compound, theory, result
InAs0.25P0.75/In0.875Al0.125As on InP(001), HSE06+SOC, Ec(second layer) - Ec(first layer) -0.178 eV; Ev(first layer) - Ev(second layer) -0.316 eV; calculated band gap of the first layer 1.09 eV; calculated band gap of the second layer 0.600 eV
Pm-3m ScF3(110) on F-43m CdTe(110), r2SCAN+rVV10, work of separation (WoS) 0.452 J/m2; shortest interatomic distance across the interface 2.30 angstrom; interface dipole 1.56 eV